DFT results

- gaseous MgCl(OH), name: chloro(hydroxo)magnesium: ωB97M-V//ωB97X-D3(BJ) Mg-centred 3s character of the orbital holding the additional electron in the structurally relaxed anion 59 %, Cl-centred 3p character of the orbital holding the additional electron in the structurally relaxed anion 5 %, O-centred 2p character of the orbital holding the additional electron in the structurally relaxed anion 4 %, residual weight of the relaxed anion's extra-electron orbital after projecting out the occupied free-atom shells 28 %, root-mean-square (RMS) radius of the orbital occupied by the extra electron in the geometry-optimized anion 2.5 Å
- gaseous Mg(OH), name: hydroxomagnesium: ωB97M-V//ωB97X-D3(BJ) Mg-centred 3s character of the orbital holding the additional electron in the structurally relaxed anion 80 %, O-centred 2p character of the orbital holding the additional electron in the structurally relaxed anion 4 %, residual weight of the relaxed anion's extra-electron orbital after projecting out the occupied free-atom shells 13 %, root-mean-square (RMS) radius of the orbital occupied by the extra electron in the geometry-optimized anion 2.4 Å
- gaseous Mg(OEt), name: ethoxomagnesium: ωB97M-V//ωB97X-D3(BJ) Mg-centred 3s character of the orbital holding the additional electron in the structurally relaxed anion 82 %, residual weight of the relaxed anion's extra-electron orbital after projecting out the occupied free-atom shells 13 %, root-mean-square (RMS) radius of the orbital occupied by the extra electron in the geometry-optimized anion 2.3 Å
- gaseous MgH(OH), name: hydrido(hydroxo)magnesium: ωB97M-V//ωB97X-D3(BJ) Mg-centred 3s character of the orbital holding the additional electron in the structurally relaxed anion 40 %, H-centred 1s character of the orbital holding the additional electron in the structurally relaxed anion 13 %, residual weight of the relaxed anion's extra-electron orbital after projecting out the occupied free-atom shells 43 %, root-mean-square (RMS) radius of the orbital occupied by the extra electron in the geometry-optimized anion 2.9 Å
- gaseous Mg(CF3)Cl, name: chloro(trifluoromethyl)magnesium: ωB97M-V//ωB97X-D3(BJ) Mg-centred 3s character of the orbital holding the additional electron in the structurally relaxed anion 58 %, C-centred 2s character of the orbital holding the additional electron in the structurally relaxed anion 6 %, Cl-centred 3p character of the orbital holding the additional electron in the structurally relaxed anion 5 %, residual weight of the relaxed anion's extra-electron orbital after projecting out the occupied free-atom shells 25 %, root-mean-square (RMS) radius of the orbital occupied by the extra electron in the geometry-optimized anion 2.2 Å
- gaseous MgCl(NH2), name: amidochloromagnesium: ωB97M-V//ωB97X-D3(BJ) Mg-centred 3s character of the orbital holding the additional electron in the structurally relaxed anion 58 %, Cl-centred 3p character of the orbital holding the additional electron in the structurally relaxed anion 5 %, residual weight of the relaxed anion's extra-electron orbital after projecting out the occupied free-atom shells 29 %, root-mean-square (RMS) radius of the orbital occupied by the extra electron in the geometry-optimized anion 2.5 Å
- gaseous Mg(tBu)Cl, name: (tert-butyl)chloromagnesium: ωB97M-V//ωB97X-D3(BJ) Mg-centred 3s character of the orbital holding the additional electron in the structurally relaxed anion 51 %, C-centred 2p character of the orbital holding the additional electron in the structurally relaxed anion 10 %, residual weight of the relaxed anion's extra-electron orbital after projecting out the occupied free-atom shells 28 %, root-mean-square (RMS) radius of the orbital occupied by the extra electron in the geometry-optimized anion 2.6 Å
- gaseous Mg(OH)(OMe), name: hydroxo(methoxo)magnesium: ωB97M-V//ωB97X-D3(BJ) Mg-centred 3s character of the orbital holding the additional electron in the structurally relaxed anion 55 %, O-centred 2p character of the orbital holding the additional electron in the structurally relaxed anion 6 %, residual weight of the relaxed anion's extra-electron orbital after projecting out the occupied free-atom shells 35 %, root-mean-square (RMS) radius of the orbital occupied by the extra electron in the geometry-optimized anion 2.8 Å